DFT results

When Ge2BiSbTe5 (010) (No. 8) (6.2 Å film) is calculated with PBEsol, the EA is 3.70 eV.
We ran LDA on an Al dopant on a Sn site in zeta′-Au5Sn (1 in 4) (remark: doubtful: it includes the strain energy of another functional's geometry) and found that its energy of substitution is -0.63 eV.